DFT results

crystal  space group  method  energy of formation [eV/atom]  observed
Rb₃LiMn₂InF₁₁  P4/nmm  r2SCAN+U  -2.98  -
NiFe₂Cl₆  C2/c  r2SCAN+U+rVV10  -1.16  -
NaMoRe₂O₆  P-1  DFT (r2SCAN)  -1.80  -
Pt₂TiGe  P6₃/mmc  DFT (r2SCAN)  -0.74  -
TaNbSi₂N₆  Pm  DFT (r2SCAN)  -1.14  -
Sc₂O₃ (scandium oxide)  R-3c  r2SCAN+rVV10  -3.88  Sc2O3 (Mn2O3 type, Ia-3): formation enthalpy -1908.6 kJ/mol (298 K)
Lu₂NiO₄  P2₁/c  r2SCAN+U  -3.08  -
Eu₃Dy₂Si₃  P4/mmm  DFT (r2SCAN)  -0.42  -
ScMgNi5  R-3m  DFT (r2SCAN)  -0.31  -
CuInO  P3  DFT (r2SCAN)  -0.98  -
BaPbLa₂Ni₂Ru₂O₁₂  R-3  DFT (r2SCAN)  -2.08  -
GaF₃ (gallium fluoride)  P6₃22  r2SCAN+rVV10  -2.93  GaF3 (R-3c): formation enthalpy -1163 kJ/mol (298 K)
Cs₃OsO₆  P6₃/mmc  DFT (r2SCAN)  -1.38  -
Ga₄SnSb₂Se  I-42m  r2SCAN+rVV10  -0.23  -
NbMnAuSnSi  C2/m  DFT (r2SCAN)  -0.26  -
KSr2Ni2O6  I4/mmm  r2SCAN+U  -1.75  -
K₁₈BiP₅  P-6m2  r2SCAN+rVV10  -0.37  -
Zn3VO5  P-1  r2SCAN+U+rVV10  -1.89  -
MnScCr₂Te₆  P-31m  r2SCANh  -0.74  -
GaSi5  P-3m1  DFT (r2SCAN)  0.02  -
Fe3BeSi2  P-3m1  DFT (PBEsol)  -0.54  -
CdAlSiAs₃  I-42d  hybrid DFT (HSE06)  -0.31  -
Y₂ZrN₂S₂  Cmce  r2SCAN+rVV10  -2.12  -
TaNb₂N₅  Cmcm  r2SCANh  -1.16  -